WO3 in No. 157 | HSE06 | computed band gap 3.68 eV; vs expt.: WO3 (phase not stated): band gap = 2.7 eV (indirect, approximate)
KMgP in No. 129 | HSE06 | computed band gap 2.58 eV
Rb2PbF6 in No. 164 | r2SCAN | computed band gap 4.37 eV
LiCaH3 in Pnma | r2SCAN | computed band gap 3.25 eV